Calculated properties

At the r2SCAN level, CoBiAs (P21/c) shows a C11 of 210 GPa, a C12 of 56.7 GPa, a C13 of 60.0 GPa, a C22 of 240 GPa, a C23 of 50.3 GPa and a C33 of 208 GPa.
According to r2SCAN, ScCrS3 (R-3) has a C11 of 151 GPa, a C12 of 64.9 GPa, a C13 of 66.3 GPa, a C33 of 145 GPa, a C44 of 61.4 GPa and a C14 of -7.4 GPa.
At the r2SCAN+rVV10 level, La4AsPS2 (P2/m) shows a C11 of 135 GPa, a C12 of 42.7 GPa, a C13 of 59.1 GPa, a C22 of 140 GPa, a C23 of 60.6 GPa and a C33 of 123 GPa.
At the r2SCAN+rVV10 level, SrIn2S4 (Cccm) shows a C11 of 120 GPa, a C12 of 19.9 GPa, a C13 of 21.4 GPa, a C22 of 57.4 GPa, a C23 of 21.4 GPa and a C33 of 64.9 GPa.
According to r2SCAN, Mg4RhSn2 (Cmmm) has a C44 of 62.3 GPa, a C55 of 36.7 GPa and a C66 of 49.3 GPa.
According to r2SCAN+rVV10, C20H12FeN8Pt (P-1) has a C44 of 2.6 GPa, a C55 of 6.2 GPa, a C66 of 58.6 GPa, a C14 of -2.2 GPa, a C15 of 7.3 GPa and a C16 of -2.5 GPa.
According to r2SCAN+rVV10, Sc4Bi2SbSe (P2/m) has a C46 of 17.9 GPa.
According to r2SCAN+U, CaLa2FeO6 (C2/m) has a C44 of 80.2 GPa, a C55 of 58.0 GPa, a C66 of 17.2 GPa, a C15 of -21.1 GPa, a C25 of -14.7 GPa and a C35 of -29.8 GPa.